First-principles data

When a Ga atom (bonded to 6 O; 2.80 Å from the defect) at interstitial H (charge -1; as a hydroxyl; nearest metals Zn at 2.5 Å, Ga at 2.8 Å, In at 2.9 Å, Zn at 3.0 Å and Ga at 3.1 Å) in a-InGaZnO4 cooled at a rate of 270 × 10¹² K/s is calculated with LAK on r2SCAN geometries (remark: such values missed their lab check; a learned potential made the glass; metals trap two of the electrons, and in HSE06 such forms are almost never as stable as charge +1; includes a lasting rearrangement of the glass), the ⁷¹Ga C_Q is -21.0 MHz.